DFT results

Formula & System & Theory & Remark & EB(C 1s) (adsorbate-free surface E_vac = 0, calibrated to one experimental line) [eV] \\
\hline
bare amorphous InGaZnO4 & C atom (bonded to 3 H and Zn, and to Zn of the surface) of intact adsorbed ZnMe2, coverage 0.86 per nm² & r²SCAN ΔSCF on r²SCAN+rVV10 geometries & its lab check passed, but had no case like this; one small patch, and a learned potential made the glass; at best metastable, as a reacted form is lower & 290.24 \\